DFT results

| Formula | Space group | Method | Formation energy [eV/atom] | observed |
|---|---|---|---|---|
| CrB-type LuGa | - | DFT-PBE | -0.59 | - |
| NiSe | R3m | DFT-r2SCAN | -0.34 | NiSe (phase not stated): formation enthalpy = -74.9 kJ/mol (298 K) |
| Ru5Ir3B4 | P-6m2, no. 187 | DFT-r2SCAN | -0.20 | - |
| CaN | C2/m, no. 12 | r²SCAN+rVV10 | -0.91 | - |
| Ti3Ta2Al3 | P6_3/mcm, no. 193 | DFT-r2SCAN | -0.24 | - |
| TiOs2Be2 | I4/mmm, no. 139 | DFT-r2SCAN | -0.29 | - |
| LiY2BCl2 | P-3m1, no. 164 | DFT-r2SCAN | -1.42 | - |
| Y2Zr3Pt3 | Cmcm | DFT-r2SCAN | -0.96 | - |